Computed values

r²SCAN run on tetragonal CeNi2As2 [I4/mmm] (remark: the magnetic order is undecided) finished: magnetic moment = 0.00 μB per atom
DD-RSH-CAM with spin-orbit coupling run on ZnAlPSe [Pmc21] finished: calculated band gap = 3.41 eV
r2SCAN+rVV10 run on trigonal LuAgTe2 [P-3m1] finished: formation energy = -0.99 eV per atom
r²SCAN run on hexagonal YMnPt [P6_3/mmc] finished: volume = 20.5 Å³ per atom
r²SCAN run on tetragonal GdCuAl3 [I4mm] finished: largest atomic moment = 7.13 μB, magnetisation = 0.00 T, size of the spin polarisation at Fermi level = 0.0 %, lead of parallel spins over the best other order = -1 meV per magnetic atom
an optimally tuned hybrid (PBE-based, with a spin-orbit correction) run on monoclinic MgZn2AlN3 [P2/m] finished: calculated excess of the least direct gap over the band gap, by the optimally tuned hybrid = 0.00 eV
r2SCAN+U run on orthorhombic KFeCl3 [Pnma] finished: density = 2.80 g/cm³, energy above competing phases = -27 meV/atom
HSE run on cubic Cs2Pb2O3 [I2_13] finished: calculated least direct gap = 2.51 eV